| crystal | case | theory | remark | minimum bond length from adsorbed-species iodine to surface nickel [Å] |
|---|---|---|---|---|
| atomic I on Ni2Si(100) (δ phase, axes b < a < c, Ni-terminated) precovered with 2.9 CH2CHCH2 per square nanometre | periodic surface cell of 1.05 square nanometres | rev-vdW-DF2 | the layer rearranges into a higher form than its reference, and a lower one may exist | 2.58 |